First-principles data

Crystal & Space group & Method & Remark & NbAu6Ni–NbAu6Zn mixing energy (P4/mmm endmembers as reference) [meV/atom] \\
\hline
Nb2Au12ZnNi & I4/mmm & PET-OMat-S (machine-learned potential) & doubtful: the cell and its end members may not have kept one structure & -0.068 \\